With r2SCAN molecular dynamics, we obtain for the recoil ejection of H2O from the surface of rearranged form of bare monoclinic HfO2(001), then modified (added HCl: 11.4 per nm²) (recoil: 1.796 eV to whole H2O, direction: outward normal, surface attachment: 1 O-Hf bond, depth of group's O below highest atom: 2.31 Å, cell: 1.06 nm², temperature: 0 K, one trajectory) (remark: may be off, as the trajectory didn't conserve energy well) an atomic-sphere magnetic moment of the H2O group at t = 161.8 fs of 0.00 μ_B.